DFT results

At the DFT (r2SCAN) level, Nb on Hf's site next to Si on Hf's site in monoclinic HfO2 (space group P21/c) (charge 0, C1 symmetry, local vibrational mode: the highest of 2, mainly a stretch of O-Si) (remark: its lab check passed, but had no case like this) shows a wave number within the harmonic approximation of 945 cm^-1, a harmonic wavenumber for ²⁸Si → ³⁰Si isotopic substitution at the Si atom of the defect of 939 cm^-1 and a harmonic frequency ω with an O atom 1.64 Å away from the defect's Si labeled as ¹⁸O instead of ¹⁶O of 906 cm^-1.

At the rev-vdW-DF2 level, the band of the bend of SiH bonded to Ge and two Si (2 modes per cell) beside the reacting site before the step AsH3(g) → AsH2* + H* (at two bonded surface atoms (bare Ge and bare Ge)) on H-terminated Si(110) (apart from the reaction site) (1.3 nm² per periodic cell) (remark: not checked against measurements) shows an infrared intensity per cell for polarization perpendicular to the surface of 2.0 km/mol.